## 9 µm of 4H-Al3GaN4, doped to 2e15 cm⁻³
PBE electron-phonon scattering with PBE bands corrected to HSE06, in an energy-diffusion equation results
electrons' drift velocity at breakdown: 0.689 10⁷ cm/s

## Ir3Pt/Ru/Pd(111) under +1% strain
VASP (RPBE) results
lowest exchange energy with the second layer: -0.01 eV
height of OH above the scaling line: -0.06 eV
overpotential of oxygen reduction: 1.18 V
dissolution potential: 1.28 V

## Cl–Si–CH2–Si–H surface dimer (ε = −1%)
PBE results
strain and crowding energy: 0.37 eV per dimer
ionisation energy: 4.78 eV

## CsTa3Se6 (P-62m), (0001) surface
PBE results
work function: 1.85 eV

## Ba2Zn (I4/mmm)
r2SCAN results
magnetic moment: 0.00 μB/atom

## 4H-SiC:Al ([Al] = 10^19.25 cm⁻³, growth temperature 1400 °C, anion share 1)
Our DFT code (r2SCAN) results
log10 of the holes per cm³: 18.49
log10 of the compensating charge per cm³: 12.74
supersaturation: -0.320 eV

## NaAuH2 (R-3m)
r2SCAN results
magnetic moment: 0.00 μB/atom

## WSe2 with Ta impurities at 10^20.7 cm⁻³, grown at 400 °C under conditions corresponding to 0.55 on a scale from anion-poor (0) to anion-rich (1)
Our DFT code (r2SCAN) results
remark: in holes, at the solubility limit
log10 of the doping limit per cm³: 20.27